Relaxed structures from a DFT study of the reaction Ge2H6(g) → GeH3* + GeH3* (dissociative adsorption) at two neighbouring atoms of a step's edge (bare Si and bare Si) on otherwise H-covered Si(001)-2×1 with unrebonded SB steps

They can include metastable forms and reference structures, such as a clean host or a free molecule. Learned potentials proposed many of the starting structures, and made any amorphous part.

A slab (Ge2H104Si204), relaxed in r2SCAN+rVV10 with the first 128 atoms held:
310
Lattice="15.3748 0 0 0 30.7495 0 0 0 27.5" pbc="T T F"
H 1.922 0.789 6
H 5.766 0.789 6
H 9.609 0.789 6
H 13.453 0.789 6
H 1.922 3.055 6
H 5.766 3.055 6
H 9.609 3.055 6
H 13.453 3.055 6
H 1.922 4.633 6
H 5.766 4.633 6
H 9.609 4.633 6
H 13.453 4.633 6
H 1.922 6.899 6
H 5.766 6.899 6
H 9.609 6.899 6
H 13.453 6.899 6
H 1.922 8.476 6
H 5.766 8.476 6
H 9.609 8.476 6
H 13.453 8.476 6
H 1.922 10.742 6
H 5.766 10.742 6
H 9.609 10.742 6
H 13.453 10.742 6
H 1.922 12.32 6
H 5.766 12.32 6
H 9.609 12.32 6
H 13.453 12.32 6
H 1.922 14.586 6
H 5.766 14.586 6
H 9.609 14.586 6
H 13.453 14.586 6
H 1.922 16.164 6
H 5.766 16.164 6
H 9.609 16.164 6
H 13.453 16.164 6
H 1.922 18.43 6
H 5.766 18.43 6
H 9.609 18.43 6
H 13.453 18.43 6
H 1.922 20.007 6
H 5.766 20.007 6
H 9.609 20.007 6
H 13.453 20.007 6
H 1.922 22.273 6
H 5.766 22.273 6
H 9.609 22.273 6
H 13.453 22.273 6
H 1.922 23.851 6
H 5.766 23.851 6
H 9.609 23.851 6
H 13.453 23.851 6
H 1.922 26.117 6
H 5.766 26.117 6
H 9.609 26.117 6
H 13.453 26.117 6
H 1.922 27.695 6
H 5.766 27.695 6
H 9.609 27.695 6
H 13.453 27.695 6
H 1.922 29.961 6
H 5.766 29.961 6
H 9.609 29.961 6
H 13.453 29.961 6
Si 1.922 1.922 6.968
Si 5.766 1.922 6.968
Si 9.609 1.922 6.968
Si 13.453 1.922 6.968
Si 1.922 5.766 6.968
Si 5.766 5.766 6.968
Si 9.609 5.766 6.968
Si 13.453 5.766 6.968
Si 1.922 9.609 6.968
Si 5.766 9.609 6.968
Si 9.609 9.609 6.968
Si 13.453 9.609 6.968
Si 1.922 13.453 6.968
Si 5.766 13.453 6.968
Si 9.609 13.453 6.968
Si 13.453 13.453 6.968
Si 1.922 17.297 6.968
Si 5.766 17.297 6.968
Si 9.609 17.297 6.968
Si 13.453 17.297 6.968
Si 1.922 21.14 6.968
Si 5.766 21.14 6.968
Si 9.609 21.14 6.968
Si 13.453 21.14 6.968
Si 1.922 24.984 6.968
Si 5.766 24.984 6.968
Si 9.609 24.984 6.968
Si 13.453 24.984 6.968
Si 1.922 28.828 6.968
Si 5.766 28.828 6.968
Si 9.609 28.828 6.968
Si 13.453 28.828 6.968
Si 0 1.922 8.327
Si 3.844 1.922 8.327
Si 7.687 1.922 8.327
Si 11.531 1.922 8.327
Si 0 5.766 8.327
Si 3.844 5.766 8.327
Si 7.687 5.766 8.327
Si 11.531 5.766 8.327
Si 0 9.609 8.327
Si 3.844 9.609 8.327
Si 7.687 9.609 8.327
Si 11.531 9.609 8.327
Si 0 13.453 8.327
Si 3.844 13.453 8.327
Si 7.687 13.453 8.327
Si 11.531 13.453 8.327
Si 0 17.297 8.327
Si 3.844 17.297 8.327
Si 7.687 17.297 8.327
Si 11.531 17.297 8.327
Si 0 21.14 8.327
Si 3.844 21.14 8.327
Si 7.687 21.14 8.327
Si 11.531 21.14 8.327
Si 0 24.984 8.327
Si 3.844 24.984 8.327
Si 7.687 24.984 8.327
Si 11.531 24.984 8.327
Si 0 28.828 8.327
Si 3.844 28.828 8.327
Si 7.687 28.828 8.327
Si 11.531 28.828 8.327
Si 0 0.002 9.624
Si 3.844 0.002 9.624
Si 7.688 0.001 9.624
Si 11.531 0.001 9.624
Si 0.002 7.686 9.624
Si 3.846 7.687 9.626
Si 7.693 7.686 9.625
Si 11.539 7.685 9.621
Si 0.002 3.843 9.744
Si 3.842 3.843 9.744
Si 7.69 3.843 9.744
Si 11.534 3.842 9.742
Si 3.853 11.512 9.714
Si 7.681 11.517 9.715
Si 11.555 11.511 9.718
Si 15.344 11.516 9.72
Si 3.845 15.374 9.68
Si 7.673 15.37 9.686
Si 11.552 15.369 9.695
Si 15.335 15.37 9.69
Si 3.876 19.219 9.682
Si 7.655 19.218 9.683
Si 11.57 19.22 9.679
Si 15.34 19.219 9.68
Si 3.864 23.065 9.687
Si 7.669 23.065 9.687
Si 11.552 23.065 9.686
Si 15.355 23.065 9.686
Si 3.861 26.923 9.714
Si 7.671 26.923 9.715
Si 11.549 26.923 9.714
Si 15.358 26.923 9.714
Si 1.922 0.021 10.932
Si 5.766 0.005 10.932
Si 9.61 0.019 10.932
Si 13.453 0.006 10.932
Si 1.924 7.667 10.933
Si 5.77 7.68 10.934
Si 9.619 7.665 10.928
Si 13.457 7.685 10.936
Si 9.615 19.219 10.948
Si 1.906 15.329 10.992
Si 9.604 15.311 11.011
Si 1.92 19.218 10.953
Si 1.922 23.109 10.994
Si 9.611 23.108 10.995
Si 5.765 3.839 11.147
Si 9.614 3.837 11.147
Si 1.914 11.446 11.052
Si 5.769 11.504 11.127
Si 9.614 11.457 11.058
Si 5.756 15.41 11.073
Si 13.443 15.354 11.124
Si 5.765 19.222 11.123
Si 13.455 19.215 11.124
Si 5.767 23.051 11.1
Si 13.454 23.05 11.1
Si 5.766 26.918 11.14
Si 13.453 26.918 11.14
Si 1.922 26.993 11.052
Si 9.61 26.993 11.052
Si 1.923 3.843 11.153
Si 13.456 3.842 11.15
Si 13.448 11.545 11.163
Si 1.887 13.385 12.334
Si 1.916 17.286 12.267
Si 9.629 17.287 12.259
Si 1.922 21.15 12.267
Si 9.613 21.148 12.267
Si 1.922 25.054 12.334
Si 9.611 25.054 12.334
Si 1.922 1.831 12.416
Si 5.766 1.824 12.411
Si 9.611 1.829 12.415
Si 13.454 1.825 12.411
Si 9.624 5.848 12.405
Si 1.923 5.856 12.416
Si 5.765 5.856 12.406
Si 13.457 5.86 12.408
Si 1.921 9.49 12.4
Si 5.773 9.499 12.419
Si 9.635 9.491 12.391
Si 13.456 9.512 12.405
Si 9.769 13.364 12.388
Si 5.706 13.488 12.446
Si 1.922 28.949 12.399
Si 5.766 28.934 12.408
Si 9.61 28.948 12.399
Si 13.453 28.934 12.407
Si 5.762 17.299 12.523
Si 13.446 17.288 12.512
Si 5.767 21.143 12.524
Si 13.453 21.14 12.519
Si 5.767 24.956 12.497
Si 13.454 24.955 12.495
Si 13.337 13.477 12.568
Si 0 1.21 13.628
Si 3.845 1.21 13.628
Si 7.688 1.21 13.627
Si 11.533 1.209 13.628
Si 0.001 6.478 13.628
Si 3.847 6.473 13.628
Si 7.698 6.45 13.611
Si 11.539 6.473 13.627
Si -0.001 8.89 13.624
Si 3.843 8.885 13.624
Si 7.717 8.854 13.594
Si 11.544 8.886 13.627
Si 7.768 13.697 13.557
Si 0.001 29.548 13.623
Si 3.844 29.548 13.623
Si 7.689 29.548 13.623
Si 11.531 29.547 13.623
Si 7.81 17.328 13.738
Si 0.02 13.476 13.757
Si 3.742 13.49 13.767
Si 0.101 17.297 13.756
Si 3.727 17.298 13.761
Si 11.428 17.267 13.767
Si 0.11 21.138 13.759
Si 3.733 21.139 13.761
Si 7.802 21.144 13.759
Si 11.423 21.132 13.762
Si 0.071 24.957 13.768
Si 3.773 24.956 13.769
Si 7.76 24.959 13.769
Si 11.462 24.955 13.768
Si 11.453 13.168 14.016
H 7.767 12.277 14.488
H 0.086 12.27 14.644
H 3.759 12.263 14.627
H 0.088 26.174 14.64
H 3.757 26.173 14.641
H 7.777 26.177 14.638
H 11.445 26.172 14.64
Si 10.885 15.289 14.932
H 3.848 1.738 15.025
H 7.685 1.739 15.024
H 11.534 1.738 15.025
H 15.372 1.738 15.025
H 0 5.948 15.025
H 3.853 5.948 15.026
H 7.695 5.943 15.016
H 11.535 5.934 15.02
H 7.758 9.338 15.008
H 0.013 9.416 15.021
H 3.838 9.414 15.022
H 11.532 9.402 15.027
Si 0.694 15.378 14.985
Si 3.107 15.395 14.999
Si 8.481 15.438 14.97
Si 0.714 19.215 14.976
Si 3.121 19.219 14.979
Si 8.42 19.229 14.98
Si 10.827 19.201 14.972
Si 0.716 23.048 14.995
Si 3.127 23.049 14.996
Si 10.819 23.045 14.993
Si 8.408 23.052 14.995
H 0.009 29.018 15.019
H 3.836 29.019 15.019
H 7.696 29.02 15.019
H 11.524 29.018 15.019
H 6.123 10.94 15.674
Ge 7.106 12.059 15.988
H 6.343 13.338 16.303
H 7.855 15.369 16.325
H 0.171 15.41 16.384
H 3.653 15.399 16.389
H 11.309 15.441 16.361
H 0.18 19.219 16.37
H 3.66 19.216 16.371
H 7.871 19.214 16.369
H 11.354 19.217 16.369
H 0.18 23.031 16.388
H 3.663 23.031 16.389
H 7.871 23.031 16.388
H 11.353 23.031 16.387
H 9.909 10.58 16.526
Ge 9.09 11.608 17.279
H 9.825 12.926 17.439
H 8.626 11.075 18.63

A slab (Ge2H104Si204), relaxed in r2SCAN+rVV10 with the first 128 atoms held:
310
Lattice="15.3748 0 0 0 30.7495 0 0 0 27.5" pbc="T T F"
H 1.922 0.789 6
H 5.766 0.789 6
H 9.609 0.789 6
H 13.453 0.789 6
H 1.922 3.055 6
H 5.766 3.055 6
H 9.609 3.055 6
H 13.453 3.055 6
H 1.922 4.633 6
H 5.766 4.633 6
H 9.609 4.633 6
H 13.453 4.633 6
H 1.922 6.899 6
H 5.766 6.899 6
H 9.609 6.899 6
H 13.453 6.899 6
H 1.922 8.476 6
H 5.766 8.476 6
H 9.609 8.476 6
H 13.453 8.476 6
H 1.922 10.742 6
H 5.766 10.742 6
H 9.609 10.742 6
H 13.453 10.742 6
H 1.922 12.32 6
H 5.766 12.32 6
H 9.609 12.32 6
H 13.453 12.32 6
H 1.922 14.586 6
H 5.766 14.586 6
H 9.609 14.586 6
H 13.453 14.586 6
H 1.922 16.164 6
H 5.766 16.164 6
H 9.609 16.164 6
H 13.453 16.164 6
H 1.922 18.43 6
H 5.766 18.43 6
H 9.609 18.43 6
H 13.453 18.43 6
H 1.922 20.007 6
H 5.766 20.007 6
H 9.609 20.007 6
H 13.453 20.007 6
H 1.922 22.273 6
H 5.766 22.273 6
H 9.609 22.273 6
H 13.453 22.273 6
H 1.922 23.851 6
H 5.766 23.851 6
H 9.609 23.851 6
H 13.453 23.851 6
H 1.922 26.117 6
H 5.766 26.117 6
H 9.609 26.117 6
H 13.453 26.117 6
H 1.922 27.695 6
H 5.766 27.695 6
H 9.609 27.695 6
H 13.453 27.695 6
H 1.922 29.961 6
H 5.766 29.961 6
H 9.609 29.961 6
H 13.453 29.961 6
Si 1.922 1.922 6.968
Si 5.766 1.922 6.968
Si 9.609 1.922 6.968
Si 13.453 1.922 6.968
Si 1.922 5.766 6.968
Si 5.766 5.766 6.968
Si 9.609 5.766 6.968
Si 13.453 5.766 6.968
Si 1.922 9.609 6.968
Si 5.766 9.609 6.968
Si 9.609 9.609 6.968
Si 13.453 9.609 6.968
Si 1.922 13.453 6.968
Si 5.766 13.453 6.968
Si 9.609 13.453 6.968
Si 13.453 13.453 6.968
Si 1.922 17.297 6.968
Si 5.766 17.297 6.968
Si 9.609 17.297 6.968
Si 13.453 17.297 6.968
Si 1.922 21.14 6.968
Si 5.766 21.14 6.968
Si 9.609 21.14 6.968
Si 13.453 21.14 6.968
Si 1.922 24.984 6.968
Si 5.766 24.984 6.968
Si 9.609 24.984 6.968
Si 13.453 24.984 6.968
Si 1.922 28.828 6.968
Si 5.766 28.828 6.968
Si 9.609 28.828 6.968
Si 13.453 28.828 6.968
Si 0 1.922 8.327
Si 3.844 1.922 8.327
Si 7.687 1.922 8.327
Si 11.531 1.922 8.327
Si 0 5.766 8.327
Si 3.844 5.766 8.327
Si 7.687 5.766 8.327
Si 11.531 5.766 8.327
Si 0 9.609 8.327
Si 3.844 9.609 8.327
Si 7.687 9.609 8.327
Si 11.531 9.609 8.327
Si 0 13.453 8.327
Si 3.844 13.453 8.327
Si 7.687 13.453 8.327
Si 11.531 13.453 8.327
Si 0 17.297 8.327
Si 3.844 17.297 8.327
Si 7.687 17.297 8.327
Si 11.531 17.297 8.327
Si 0 21.14 8.327
Si 3.844 21.14 8.327
Si 7.687 21.14 8.327
Si 11.531 21.14 8.327
Si 0 24.984 8.327
Si 3.844 24.984 8.327
Si 7.687 24.984 8.327
Si 11.531 24.984 8.327
Si 0 28.828 8.327
Si 3.844 28.828 8.327
Si 7.687 28.828 8.327
Si 11.531 28.828 8.327
Si 0 0.002 9.624
Si 3.843 0.001 9.624
Si 7.688 0.001 9.624
Si 11.531 0.002 9.624
Si 3.835 7.684 9.62
Si 7.689 7.686 9.624
Si 11.532 7.686 9.623
Si 15.37 7.686 9.625
Si 0 3.843 9.744
Si 3.838 3.842 9.742
Si 7.688 3.842 9.743
Si 11.533 3.842 9.741
Si 3.853 11.514 9.715
Si 7.682 11.518 9.716
Si 11.552 11.511 9.72
Si 15.344 11.516 9.721
Si 3.858 15.368 9.69
Si 7.677 15.368 9.69
Si 11.558 15.37 9.694
Si 15.343 15.369 9.691
Si 3.876 19.22 9.681
Si 7.655 19.219 9.68
Si 11.573 19.222 9.676
Si 15.343 19.22 9.679
Si 3.864 23.066 9.686
Si 7.669 23.066 9.687
Si 11.553 23.066 9.685
Si 15.356 23.066 9.685
Si 3.861 26.924 9.714
Si 7.671 26.924 9.714
Si 11.549 26.924 9.713
Si 15.358 26.924 9.714
Si 1.922 0.02 10.932
Si 5.765 0.003 10.932
Si 9.609 0.02 10.932
Si 13.453 0.007 10.932
Si 1.917 7.667 10.933
Si 5.758 7.667 10.919
Si 9.612 7.669 10.933
Si 13.45 7.687 10.937
Si 9.617 19.232 10.94
Si 1.915 15.326 10.995
Si 9.61 15.322 11.01
Si 1.922 19.218 10.953
Si 1.923 23.109 10.994
Si 9.612 23.114 10.993
Si 5.76 3.832 11.141
Si 9.613 3.836 11.145
Si 1.914 11.445 11.054
Si 5.769 11.498 11.127
Si 9.613 11.457 11.065
Si 5.775 15.391 11.1
Si 13.449 15.359 11.123
Si 5.764 19.223 11.119
Si 13.458 19.221 11.121
Si 5.767 23.052 11.099
Si 13.455 23.054 11.099
Si 5.766 26.919 11.139
Si 13.454 26.92 11.139
Si 1.922 26.994 11.052
Si 9.61 26.996 11.05
Si 1.92 3.842 11.153
Si 13.453 3.844 11.151
Si 13.446 11.546 11.165
Si 9.631 17.305 12.249
Si 1.899 13.383 12.34
Si 1.919 17.286 12.267
Si 1.923 21.15 12.267
Si 9.615 21.156 12.265
Si 1.923 25.055 12.334
Si 9.612 25.059 12.332
Si 1.921 1.83 12.416
Si 5.764 1.822 12.41
Si 9.61 1.83 12.415
Si 13.453 1.826 12.411
Si 5.753 5.846 12.395
Si 9.62 5.846 12.402
Si 1.916 5.855 12.415
Si 13.45 5.862 12.41
Si 1.914 9.488 12.401
Si 5.753 9.485 12.394
Si 9.617 9.491 12.405
Si 13.445 9.513 12.409
Si 9.775 13.372 12.387
Si 1.921 28.949 12.399
Si 5.765 28.933 12.408
Si 9.61 28.949 12.399
Si 13.453 28.935 12.407
Si 5.731 13.453 12.492
Si 5.762 17.303 12.521
Si 13.453 17.296 12.507
Si 5.767 21.145 12.522
Si 13.455 21.145 12.518
Si 5.767 24.957 12.495
Si 13.455 24.958 12.494
Si 13.35 13.483 12.568
Si -0.001 1.21 13.628
Si 3.844 1.209 13.628
Si 7.687 1.21 13.627
Si 11.532 1.21 13.628
Si 7.684 6.435 13.596
Si 3.841 6.469 13.625
Si 11.531 6.474 13.63
Si 15.37 6.478 13.629
Si 7.678 8.833 13.576
Si 3.837 8.881 13.62
Si 11.532 8.888 13.634
Si 15.366 8.89 13.625
Si 7.812 13.705 13.586
Si 0 29.548 13.624
Si 3.843 29.547 13.624
Si 7.688 29.548 13.623
Si 11.531 29.548 13.623
Si 7.81 17.365 13.722
Si 0.03 13.478 13.76
Si 3.748 13.482 13.785
Si 0.105 17.299 13.757
Si 3.73 17.3 13.762
Si 11.432 17.293 13.752
Si 0.112 21.14 13.76
Si 3.734 21.141 13.761
Si 11.425 21.145 13.76
Si 7.803 21.16 13.758
Si 0.072 24.959 13.768
Si 3.774 24.958 13.768
Si 7.761 24.97 13.766
Si 11.463 24.964 13.766
Si 11.461 13.201 14.01
H 0.088 12.272 14.648
H 0.09 26.176 14.639
H 3.757 26.175 14.64
H 7.775 26.193 14.629
H 11.447 26.183 14.635
H 3.75 12.262 14.652
H 7.967 12.432 14.754
Si 10.889 15.325 14.919
Si 8.478 15.486 14.949
H 3.848 1.738 15.025
H 7.683 1.739 15.023
H 11.534 1.739 15.024
H 15.371 1.739 15.025
H 3.85 5.941 15.022
H 7.678 5.935 15.003
H 11.528 5.933 15.022
H 15.369 5.947 15.025
H 7.637 9.282 14.994
H 0.008 9.416 15.022
H 3.847 9.413 15.016
H 11.523 9.406 15.034
Si 0.7 15.382 14.987
Si 3.112 15.397 15.002
Si 0.716 19.218 14.976
Si 3.123 19.221 14.979
Si 10.829 19.217 14.971
Si 8.423 19.251 14.979
Si 0.717 23.05 14.995
Si 3.128 23.051 14.996
Si 8.408 23.067 14.995
Si 10.819 23.057 14.993
H 0.008 29.018 15.019
H 3.835 29.017 15.019
H 7.696 29.02 15.019
H 11.523 29.019 15.019
H 9.387 10.754 15.844
Ge 8.289 11.736 16.208
H 7.83 15.425 16.293
H 11.332 15.493 16.34
H 6.942 11.046 16.405
H 0.175 15.413 16.384
H 3.653 15.41 16.394
H 0.182 19.22 16.37
H 3.662 19.219 16.372
H 7.872 19.223 16.367
H 11.358 19.226 16.367
H 0.182 23.032 16.388
H 3.664 23.032 16.389
H 7.871 23.041 16.387
H 11.354 23.039 16.387
H 9.965 14.129 17.749
Ge 8.795 13.212 18.035
H 7.549 13.984 18.427
H 9.153 12.226 19.146

A slab (Ge2H104Si204, net moment 2 μB), relaxed in r2SCAN+rVV10 with the first 128 atoms held:
310
Lattice="15.3748 0 0 0 30.7495 0 0 0 27.5" pbc="T T F"
H 1.922 0.789 6
H 5.766 0.789 6
H 9.609 0.789 6
H 13.453 0.789 6
H 1.922 3.055 6
H 5.766 3.055 6
H 9.609 3.055 6
H 13.453 3.055 6
H 1.922 4.633 6
H 5.766 4.633 6
H 9.609 4.633 6
H 13.453 4.633 6
H 1.922 6.899 6
H 5.766 6.899 6
H 9.609 6.899 6
H 13.453 6.899 6
H 1.922 8.476 6
H 5.766 8.476 6
H 9.609 8.476 6
H 13.453 8.476 6
H 1.922 10.742 6
H 5.766 10.742 6
H 9.609 10.742 6
H 13.453 10.742 6
H 1.922 12.32 6
H 5.766 12.32 6
H 9.609 12.32 6
H 13.453 12.32 6
H 1.922 14.586 6
H 5.766 14.586 6
H 9.609 14.586 6
H 13.453 14.586 6
H 1.922 16.164 6
H 5.766 16.164 6
H 9.609 16.164 6
H 13.453 16.164 6
H 1.922 18.43 6
H 5.766 18.43 6
H 9.609 18.43 6
H 13.453 18.43 6
H 1.922 20.007 6
H 5.766 20.007 6
H 9.609 20.007 6
H 13.453 20.007 6
H 1.922 22.273 6
H 5.766 22.273 6
H 9.609 22.273 6
H 13.453 22.273 6
H 1.922 23.851 6
H 5.766 23.851 6
H 9.609 23.851 6
H 13.453 23.851 6
H 1.922 26.117 6
H 5.766 26.117 6
H 9.609 26.117 6
H 13.453 26.117 6
H 1.922 27.695 6
H 5.766 27.695 6
H 9.609 27.695 6
H 13.453 27.695 6
H 1.922 29.961 6
H 5.766 29.961 6
H 9.609 29.961 6
H 13.453 29.961 6
Si 1.922 1.922 6.968
Si 5.766 1.922 6.968
Si 9.609 1.922 6.968
Si 13.453 1.922 6.968
Si 1.922 5.766 6.968
Si 5.766 5.766 6.968
Si 9.609 5.766 6.968
Si 13.453 5.766 6.968
Si 1.922 9.609 6.968
Si 5.766 9.609 6.968
Si 9.609 9.609 6.968
Si 13.453 9.609 6.968
Si 1.922 13.453 6.968
Si 5.766 13.453 6.968
Si 9.609 13.453 6.968
Si 13.453 13.453 6.968
Si 1.922 17.297 6.968
Si 5.766 17.297 6.968
Si 9.609 17.297 6.968
Si 13.453 17.297 6.968
Si 1.922 21.14 6.968
Si 5.766 21.14 6.968
Si 9.609 21.14 6.968
Si 13.453 21.14 6.968
Si 1.922 24.984 6.968
Si 5.766 24.984 6.968
Si 9.609 24.984 6.968
Si 13.453 24.984 6.968
Si 1.922 28.828 6.968
Si 5.766 28.828 6.968
Si 9.609 28.828 6.968
Si 13.453 28.828 6.968
Si 0 1.922 8.327
Si 3.844 1.922 8.327
Si 7.687 1.922 8.327
Si 11.531 1.922 8.327
Si 0 5.766 8.327
Si 3.844 5.766 8.327
Si 7.687 5.766 8.327
Si 11.531 5.766 8.327
Si 0 9.609 8.327
Si 3.844 9.609 8.327
Si 7.687 9.609 8.327
Si 11.531 9.609 8.327
Si 0 13.453 8.327
Si 3.844 13.453 8.327
Si 7.687 13.453 8.327
Si 11.531 13.453 8.327
Si 0 17.297 8.327
Si 3.844 17.297 8.327
Si 7.687 17.297 8.327
Si 11.531 17.297 8.327
Si 0 21.14 8.327
Si 3.844 21.14 8.327
Si 7.687 21.14 8.327
Si 11.531 21.14 8.327
Si 0 24.984 8.327
Si 3.844 24.984 8.327
Si 7.687 24.984 8.327
Si 11.531 24.984 8.327
Si 0 28.828 8.327
Si 3.844 28.828 8.327
Si 7.687 28.828 8.327
Si 11.531 28.828 8.327
Si 0 0.002 9.624
Si 3.844 0.002 9.624
Si 7.688 0.001 9.624
Si 11.531 0.002 9.624
Si 0.001 7.686 9.624
Si 3.845 7.686 9.625
Si 7.688 7.686 9.626
Si 11.532 7.686 9.624
Si 0.001 3.844 9.745
Si 3.842 3.843 9.744
Si 7.689 3.843 9.745
Si 11.532 3.843 9.744
Si 3.861 11.513 9.716
Si 7.671 11.514 9.716
Si 11.547 11.514 9.715
Si 15.358 11.514 9.715
Si 3.861 15.373 9.684
Si 7.662 15.37 9.687
Si 11.555 15.371 9.685
Si 15.355 15.373 9.683
Si 3.878 19.218 9.683
Si 7.654 19.217 9.683
Si 11.565 19.218 9.683
Si 15.341 19.218 9.683
Si 3.864 23.065 9.686
Si 7.667 23.065 9.686
Si 11.551 23.065 9.686
Si 15.355 23.065 9.686
Si 3.861 26.923 9.714
Si 7.67 26.923 9.714
Si 11.548 26.923 9.714
Si 15.358 26.923 9.714
Si 1.922 0.021 10.932
Si 5.766 0.005 10.932
Si 9.609 0.02 10.932
Si 13.453 0.006 10.932
Si 1.922 7.667 10.932
Si 5.766 7.681 10.936
Si 9.611 7.666 10.933
Si 13.454 7.68 10.932
Si 1.92 15.332 10.99
Si 9.61 15.327 10.986
Si 1.922 19.219 10.954
Si 9.61 19.215 10.956
Si 1.922 23.109 10.995
Si 9.609 23.108 10.993
Si 5.765 3.841 11.149
Si 1.922 11.445 11.054
Si 9.609 11.439 11.054
Si 5.767 11.513 11.145
Si 13.452 11.515 11.141
Si 5.76 15.384 11.101
Si 13.455 15.385 11.1
Si 5.765 19.216 11.126
Si 13.453 19.216 11.126
Si 5.765 23.05 11.1
Si 13.453 23.051 11.1
Si 5.765 26.918 11.14
Si 13.453 26.919 11.14
Si 1.922 26.994 11.052
Si 9.609 26.993 11.052
Si 1.922 3.843 11.153
Si 9.611 3.841 11.151
Si 13.453 3.843 11.151
Si 1.918 13.39 12.329
Si 9.615 13.376 12.338
Si 1.921 17.287 12.269
Si 9.611 17.279 12.27
Si 9.609 21.149 12.267
Si 1.922 21.15 12.268
Si 1.922 25.054 12.334
Si 9.609 25.054 12.333
Si 1.922 1.831 12.416
Si 5.765 1.824 12.411
Si 9.61 1.83 12.416
Si 13.453 1.825 12.411
Si 1.922 5.856 12.415
Si 5.764 5.857 12.408
Si 9.614 5.852 12.413
Si 13.453 5.862 12.412
Si 1.922 9.488 12.4
Si 5.766 9.5 12.419
Si 9.612 9.486 12.403
Si 13.454 9.501 12.407
Si 1.922 28.949 12.399
Si 5.766 28.934 12.408
Si 9.609 28.948 12.399
Si 13.453 28.934 12.407
Si 5.754 13.473 12.503
Si 13.455 13.475 12.5
Si 5.765 17.291 12.525
Si 13.452 17.292 12.525
Si 5.765 21.142 12.522
Si 13.453 21.142 12.522
Si 5.765 24.955 12.496
Si 13.453 24.956 12.495
Si -0.001 1.21 13.629
Si 3.845 1.21 13.628
Si 7.687 1.21 13.628
Si 11.532 1.209 13.629
Si 0 6.477 13.629
Si 3.844 6.473 13.629
Si 7.688 6.464 13.62
Si 11.533 6.478 13.63
Si 0.001 8.888 13.624
Si 3.84 8.884 13.629
Si 7.693 8.872 13.62
Si 11.534 8.891 13.627
Si 0.001 29.548 13.624
Si 3.843 29.548 13.624
Si 7.688 29.548 13.624
Si 11.531 29.547 13.624
Si 7.759 13.549 13.722
Si 11.46 13.527 13.744
Si 0.073 13.48 13.771
Si 3.759 13.479 13.774
Si 0.11 17.297 13.762
Si 3.732 17.296 13.764
Si 7.8 17.305 13.761
Si 11.42 17.298 13.764
Si 0.111 21.139 13.761
Si 3.733 21.139 13.762
Si 7.798 21.145 13.76
Si 11.42 21.143 13.76
Si 0.071 24.957 13.768
Si 3.773 24.956 13.769
Si 7.759 24.96 13.768
Si 11.46 24.959 13.767
H 0.098 12.261 14.639
H 3.709 12.255 14.633
H 0.087 26.174 14.64
H 3.757 26.173 14.64
H 7.775 26.18 14.636
H 11.443 26.178 14.637
H 3.847 1.738 15.025
H 7.684 1.738 15.024
H 11.534 1.738 15.025
H 15.372 1.738 15.025
H 3.847 5.943 15.024
H 7.686 5.94 15.019
H 11.534 5.948 15.026
H 15.373 5.948 15.025
H 0.008 9.418 15.019
H 3.824 9.41 15.025
H 7.713 9.36 15.029
H 11.53 9.423 15.022
Si 0.713 15.388 14.999
Si 3.124 15.388 15.003
Si 8.407 15.397 15.005
Si 10.812 15.388 15.011
Si 0.718 19.219 14.98
Si 3.125 19.218 14.98
Si 8.407 19.227 14.979
Si 10.812 19.224 14.979
Si 0.716 23.049 14.996
Si 3.127 23.049 14.996
Si 8.404 23.054 14.996
Si 10.815 23.053 14.996
H 0.008 29.018 15.019
H 3.836 29.018 15.019
H 7.695 29.018 15.019
H 11.524 29.018 15.019
H 9.473 11.354 15.444
H 5.916 11.104 15.476
H 0.174 15.407 16.391
H 3.661 15.406 16.395
H 7.852 15.416 16.39
H 11.354 15.415 16.4
H 0.181 19.219 16.373
H 3.661 19.219 16.373
H 7.868 19.223 16.371
H 11.35 19.223 16.372
H 0.18 23.031 16.389
H 3.663 23.031 16.389
H 7.867 23.033 16.388
H 11.352 23.033 16.388
H 5.982 13.329 16.547
Ge 6.454 11.882 16.671
Ge 8.858 11.751 16.783
H 9.442 13.106 17.183
H 9.28 10.721 17.83
H 5.844 11.292 17.942
